formula & space group & case & functional & E$_{vac}$ − E$_{F}$ [eV] \\
\hline
orthorhombic iridium silicide (Ir$_{2}$Si) & Pnma & (001) facet, slab thickness = 11.5 Å & DFT-HSE06 & 5.06 \\
LaYAgCu & F-43m & (110) surface, 10.2 Å film & DFT-r2SCAN & 2.99 \\